Simulation summary

crystal; symmetry; system; functional; remark; result
SrTiO3(001) (tetragonal, SrO-terminated), starting from the bare surface, with 5.0 O per square nanometre exchanged for 2 F apiece; -; 1.21 nm² cell; r²SCAN+rVV10; a rebuilt layer, which a real surface needn't reach; "highest occupied level of the slab's upper half (relative to vacuum) -5.64 eV; lowest unoccupied level of the slab's upper half (relative to vacuum) -3.30 eV"
wurtzite GaN; P6_3mc, #186; (Fe_Ga + In_Ga) complex, charge 0, spin 5/2, about Cs symmetry, nucleus: Ga with 4 N at 1.93 to 1.96 Å, 3.22 Å from the atom with the most spin, mean of 2 alike; HSE06; the isotropic part lacks core polarization; "isotropic ⁶⁹Ga hyperfine coupling a 5.27 MHz; axial ⁶⁹Ga hyperfine coupling b (A∥ = a + 2b) 1.16 MHz"
Al3Ir; P6_3/mmc, #194; freestanding 0.21 nm (11-20) film, 1 atomic layer, 300 K, current along [0001]; r2SCAN; "not checked against measurements; partly reconstructed from the ideal cut"; "ballistic conductance per width (Fermi level shifted by -0.2 eV) 2.06 G₀/nm; ballistic conductance per width (Fermi level shifted by -0.1 eV) 2.79 G₀/nm; ballistic conductance per width (Fermi level shifted by +0.1 eV) 1.93 G₀/nm; ballistic conductance per width (Fermi level shifted by +0.2 eV) 1.99 G₀/nm"
bare anatase TiO2(101); -; reaction SiH3(NiPr2) → SiH3* + NiPr2* (dissociative adsorption), 1.16 nm² cell; r²SCAN+rVV10; -; "length of the new Si-O bond in the product 1.65 Å; length of the new N-Ti bond in the product 1.91 Å"
SeWS/SWSe bilayer of Janus WSSe in the AbA BcB configuration; -; under a vertical pressure of 1 GPa, sites lettered from the bottom, anions in capitals; HSE06-D3(BJ) on r²SCAN+rVV10 geometries; not checked against measurements; electrostatic potential step (vacuum above minus below) -73.7 mV
SiHCl3* dissociation into SiCl3* and H* on Si-terminated NbSi2(10-12) with 9.1 preadsorbed Cl atoms per nm²; -; 1.53 nm² cell; harmonic transition-state theory on rev-vdW-DF2; "this method missed its lab check on clean surfaces' barriers; the layer has a lower arrangement that the search missed; the surface itself rearranges; counts from the reactant's rearranged layer; the top may be too high, as its layer is in a higher form than the reactant's; the search may have missed a lower arrangement of the layer; may include a further rebuilding of the surface; may be too fast, as any rise to the separated fragments isn't counted"; log10 of the reaction probability per collision from the gas (300 °C, if the layer doesn't block it) -15.7
dissociation of Ti(CH3)Cl3* into Ti(CH3)Cl2* and Cl* on the Al-terminated Al3Ti(110) surface precovered with 17.1 Al atoms/nm²; -; 1.4 nm² cell; rev-vdW-DF2; DFT didn't follow the whole path; "Ti-Cl distance in the transition state (breaking bond) 2.83 Å; magnitude of the transition state's imaginary frequency (rigid slab) 19 cm-1; net Bader charge on the adsorbate in the transition state -0.83 e; zero-point correction to the forward barrier -0.01 eV"
amorphous Ga-Zn oxide (Ga:Zn = 2:1); -; "Ga atom (neighbours O at 1.94, 1.95, 1.99 and 2.06 Å; H at 1.61 Å; nearest metal Ga at 2.77 Å; 1.61 Å from the defect) at interstitial H (charge -1; as H on metal; nearest metals Ga at 1.6 Å, Zn at 2.1 Å, Ga at 2.3 Å, Ga at 2.9 Å and Ga at 3.1 Å)"; LAK on r²SCAN geometries; "such values missed their lab check; a learned potential made the glass; usually not the lowest form at this charge; includes a lasting rearrangement of the glass"; "quadrupole coupling C_Q of ⁷¹Ga 36.3 MHz; field-gradient asymmetry η 0.66"
α-AlF3(11-20); -; ligand transfer F* + Sn(acac)2 → acac* + SnF(acac), which hands acac to a top Al atom (originally bonded to 5 F), 1.39 nm² cell; r²SCAN+rVV10; not checked against measurements; "energy of the most strongly bound state found (relative to the separated reactants) -3.99 eV; reaction energy (from the most strongly bound state found to the separated products) 2.25 eV"
cubic InP; F-43m, #216; (O_P + S_P) complex, charge +1, spin 1/2, about Cs symmetry, nucleus: S with 4 In at 2.63 to 2.72 Å, part of the defect, 2.72 Å from the atom with the most spin; PBEsol on HSE06 geometries; this charge is never the stable one; "quadrupole coupling eQVzz/h of ³³S 2.51 MHz; net spin on the atom (in its Voronoi cell) 0.026 electrons"
a-InGaZnO (In:Ga:Zn = 2:3:1); -; "Zn atom (bonded to 4 O; 2.00 Å from the defect) at an O vacancy (charge +2; the missing O was bonded to 2 In and 2 Zn; nearest metals In at 1.8 Å, Zn at 2.0 Å, Zn at 2.3 Å, In at 3.0 Å and Ga at 3.3 Å)"; LAK on r²SCAN geometries; "such values missed their lab check; a learned potential made the glass"; quadrupole coupling C_Q of ⁶⁷Zn 33.2 MHz
beta-N4Si3; -; Rh_Si defect, charge +1, no free-carrier scattering, averaged over directions; r²SCAN + T-matrix and Boltzmann transport; "this method missed its lab check on dopants that give free carriers; the defect's scattering is probably a little low; may not be converged in the phonon mesh; this method makes the pure crystal's conductivity far too high; a defect's relative effect may be much too large"; "threshold defect concentration (lowering the lattice thermal conductivity at 300 K by 10%) 1.8e+18 cm⁻³; threshold defect concentration (lowering the lattice thermal conductivity at 300 K by 50%) 3e+19 cm⁻³"